Computed values

DFT-PBEsol run on rutile TiO2/ZrO2 (101) superlattice, 2/2 cation-layer period, stress-free, P21/c symmetry, axes of the parent rutile cell (remark: the same calculation in PBEsol on the r2SCAN+rVV10 structure missed its lab check) finished: aa component of the electronic dielectric tensor = 5.75, clamped-ion permittivity along the b axis = 5.99, optical permittivity ε∞ along c = 6.67
DFT-PBEsol run on InP, zirconium at the indium position complexed with an indium vacancy, in the most stable geometry along its diffusion pathway (remark: the same calculation in r2SCAN missed its lab check) finished: P_min (q = -2, EF at VBM), lowest principal value of the elastic dipole tensor Pij (P > 0 for expansion) = -11.1 eV, elastic dipole P_mid (intermediate eigenvalue, positive for outward expansion of the crystal), charge -2, EF = VBM = -9.9 eV, highest elastic dipole principal value for the defect with charge -2, Fermi level at the top of the valence band (expansion positive) = -9.7 eV